DFT results

L12 IrMn3 was studied in DFT (r2SCAN), where its rms vibrational amplitude of manganese along a single axis at T = 298 K equals 0.068 Å and its rms vibrational amplitude of iridium along a single axis at T = 298 K equals 0.062 Å.
Ca3BiO6 (R-3) was studied in DFT (r2SCAN), where its rms vibrational amplitude of calcium along a single axis at T = 298 K equals 0.090 Å, its rms vibrational amplitude of bismuth along a single axis at T = 298 K equals 0.078 Å and its rms vibrational amplitude of oxygen along a single axis at T = 298 K equals 0.098 Å.
HgAl2Se4 (Fd-3m) was studied in DFT (r2SCAN), where its rms vibrational amplitude of mercury along a single axis at T = 298 K equals 0.125 Å, its rms vibrational amplitude of aluminum along a single axis at T = 298 K equals 0.107 Å and its rms vibrational amplitude of selenium along a single axis at T = 298 K equals 0.094 Å.
CaF6Ge (R-3, #148) was studied in DFT (r2SCAN), where its rms vibrational amplitude of calcium along a single axis at T = 298 K equals 0.112 Å, its rms vibrational amplitude of germanium along a single axis at T = 298 K equals 0.100 Å and its rms vibrational amplitude of fluorine along a single axis at T = 298 K equals 0.147 Å.
CuMgO4Rh (Imma, #74) was studied in DFT (r2SCAN), where its rms vibrational amplitude of copper along a single axis at T = 298 K equals 0.064 Å, its rms vibrational amplitude of magnesium along a single axis at T = 298 K equals 0.074 Å, its rms vibrational amplitude of rhodium along a single axis at T = 298 K equals 0.057 Å and its rms vibrational amplitude of oxygen along a single axis at T = 298 K equals 0.075 Å.
Within r²SCAN+rVV10, AlS3Si (P-31m, #162) is found to have an rms vibrational amplitude of aluminum along a single axis at T = 298 K of 0.099 Å, an rms vibrational amplitude of silicon along a single axis at T = 298 K of 0.088 Å and an rms vibrational amplitude of sulfur along a single axis at T = 298 K of 0.093 Å.
Within r²SCAN+rVV10, CuScTe2 (C2/m, #12) is found to have an rms vibrational amplitude of copper along a single axis at T = 298 K of 0.123 Å, an rms vibrational amplitude of scandium along a single axis at T = 298 K of 0.104 Å and an rms vibrational amplitude of tellurium along a single axis at T = 298 K of 0.097 Å.
Bi2EuMg2 (P-3m1, #164) was studied in r²SCAN+rVV10, where its rms vibrational amplitude of europium along a single axis at T = 298 K equals 0.112 Å, its rms vibrational amplitude of magnesium along a single axis at T = 298 K equals 0.117 Å and its rms vibrational amplitude of bismuth along a single axis at T = 298 K equals 0.103 Å.
B2MgO6Pt (R-3, #148) was studied in DFT (r2SCAN), where its rms vibrational amplitude of magnesium along a single axis at T = 298 K equals 0.070 Å, its rms vibrational amplitude of platinum along a single axis at T = 298 K equals 0.048 Å, its rms vibrational amplitude of boron along a single axis at T = 298 K equals 0.064 Å and its rms vibrational amplitude of oxygen along a single axis at T = 298 K equals 0.069 Å.
BaCrFSe2 (P21/m, #11) was studied in DFT (r2SCAN), where its rms vibrational amplitude of barium along a single axis at T = 298 K equals 0.113 Å, its rms vibrational amplitude of chromium along a single axis at T = 298 K equals 0.085 Å, its rms vibrational amplitude of selenium along a single axis at T = 298 K equals 0.097 Å and its rms vibrational amplitude of fluorine along a single axis at T = 298 K equals 0.128 Å.
ordered Mg0.25Cd0.75O (P-43m, #215) was studied in DFT (r2SCAN), where its rms vibrational amplitude of magnesium along a single axis at T = 298 K equals 0.102 Å, its rms vibrational amplitude of cadmium along a single axis at T = 298 K equals 0.114 Å and its rms vibrational amplitude of oxygen along a single axis at T = 298 K equals 0.109 Å.
B2GeMgO6 (C2/c, #15) was studied in DFT (r2SCAN), where its rms vibrational amplitude of magnesium along a single axis at T = 298 K equals 0.063 Å, its rms vibrational amplitude of germanium along a single axis at T = 298 K equals 0.056 Å, its rms vibrational amplitude of boron along a single axis at T = 298 K equals 0.061 Å and its rms vibrational amplitude of oxygen along a single axis at T = 298 K equals 0.063 Å.
Within DFT (r2SCAN), ordered Mg0.125Zn0.875O (P3m1, #156) is found to have an rms vibrational amplitude of magnesium along a single axis at T = 298 K of 0.083 Å, an rms vibrational amplitude of zinc along a single axis at T = 298 K of 0.087 Å and an rms vibrational amplitude of oxygen along a single axis at T = 298 K of 0.084 Å.
Within DFT (r2SCAN), AlC2Zr3 MAX phase (P63/mmc, #194) is found to have an rms vibrational amplitude of zirconium along a single axis at T = 298 K of 0.053 Å, an rms vibrational amplitude of aluminum along a single axis at T = 298 K of 0.141 Å and an rms vibrational amplitude of carbon along a single axis at T = 298 K of 0.063 Å.
Within DFT (r2SCAN), Fe2KSe3 (Cmcm, #63) is found to have an rms vibrational amplitude of potassium along a single axis at T = 298 K of 0.222 Å, an rms vibrational amplitude of iron along a single axis at T = 298 K of 0.131 Å and an rms vibrational amplitude of selenium along a single axis at T = 298 K of 0.157 Å.
GaMnS4Sc (Pnma, #62) was studied in DFT (r2SCAN), where its rms vibrational amplitude of manganese along a single axis at T = 298 K equals 0.117 Å, its rms vibrational amplitude of scandium along a single axis at T = 298 K equals 0.092 Å, its rms vibrational amplitude of gallium along a single axis at T = 298 K equals 0.095 Å and its rms vibrational amplitude of sulfur along a single axis at T = 298 K equals 0.094 Å.
B5Be6CsNa2O15 (C2, #5) was studied in DFT (r2SCAN), where its rms vibrational amplitude of cesium along a single axis at T = 298 K equals 0.174 Å, its rms vibrational amplitude of sodium along a single axis at T = 298 K equals 0.123 Å, its rms vibrational amplitude of beryllium along a single axis at T = 298 K equals 0.083 Å, its rms vibrational amplitude of boron along a single axis at T = 298 K equals 0.085 Å and its rms vibrational amplitude of oxygen along a single axis at T = 298 K equals 0.107 Å.
shimazakiite-4O (B2Ca2O5) was studied in DFT (r2SCAN), where its rms vibrational amplitude of calcium along a single axis at T = 298 K equals 0.083 Å, its rms vibrational amplitude of boron along a single axis at T = 298 K equals 0.081 Å and its rms vibrational amplitude of oxygen along a single axis at T = 298 K equals 0.095 Å.
Within DFT (r2SCAN), ThCr2Si2-type Ir2Si2Sm is found to have an rms vibrational amplitude of samarium along a single axis at T = 298 K of 0.067 Å, an rms vibrational amplitude of iridium along a single axis at T = 298 K of 0.055 Å and an rms vibrational amplitude of silicon along a single axis at T = 298 K of 0.062 Å.
Cl4MnNa2 (Pbam, #55) was studied in r²SCAN+U, where its rms vibrational amplitude of sodium along a single axis at T = 298 K equals 0.168 Å, its rms vibrational amplitude of manganese along a single axis at T = 298 K equals 0.128 Å and its rms vibrational amplitude of chlorine along a single axis at T = 298 K equals 0.134 Å.
half-Heusler BiDyNi was studied in DFT (r2SCAN), where its rms vibrational amplitude of dysprosium along a single axis at T = 298 K equals 0.074 Å, its rms vibrational amplitude of nickel along a single axis at T = 298 K equals 0.085 Å and its rms vibrational amplitude of bismuth along a single axis at T = 298 K equals 0.072 Å.
Within DFT (r2SCAN), ordered Ge0.125Si0.875O2 (P3121, #152) is found to have an rms vibrational amplitude of germanium along a single axis at T = 298 K of 0.078 Å, an rms vibrational amplitude of silicon along a single axis at T = 298 K of 0.076 Å and an rms vibrational amplitude of oxygen along a single axis at T = 298 K of 0.106 Å.
Within r²SCAN+U, SrNiTeO6 (P312) is found to have an rms vibrational amplitude of strontium along a single axis at T = 298 K of 0.085 Å, an rms vibrational amplitude of nickel along a single axis at T = 298 K of 0.064 Å, an rms vibrational amplitude of tellurium along a single axis at T = 298 K of 0.063 Å and an rms vibrational amplitude of oxygen along a single axis at T = 298 K of 0.085 Å.
ordered RuSb0.5As1.5 (Pm, #6) was studied in DFT (r2SCAN), where its rms vibrational amplitude of ruthenium along a single axis at T = 298 K equals 0.054 Å, its rms vibrational amplitude of antimony along a single axis at T = 298 K equals 0.060 Å and its rms vibrational amplitude of arsenic along a single axis at T = 298 K equals 0.062 Å.